DFT results

PET-OMat-S (machine-learned potential) predicts that InBPSb in No. 160 has an elastic constant C44 of 34.12 GPa, a Poisson's ratio (Hill average) of 0.244, a Vickers hardness (empirical estimate) of 6.348 GPa, a longitudinal speed of sound in a polycrystal of 4.893 km/s, a transverse speed of sound in a polycrystal of 2.848 km/s and an elastic Debye temperature of 334.2 K.

PET-OMAD-S (machine-learned potential) gives Ta6CN2 in No. 149 an elastic constant C44 of 155.4 GPa.